Crystal  System  Functional  Remark  Apsis of the collision at 1 eV [Å]  Apsis of the collision at 3 eV [Å]  Apsis of the collision at 10 eV [Å]  Apsis of the collision at 30 eV [Å]  Apsis of the collision at 100 eV [Å]  Apsis of the collision at 300 eV [Å]
isolated system of one neutral iodine atom and one neutral lutetium atom  energies in the center-of-mass system, collision at zero impact parameter, lowest state found  scalar-relativistic PBE0  not checked against measurements  2.063  1.987  1.816  1.578  1.263  0.993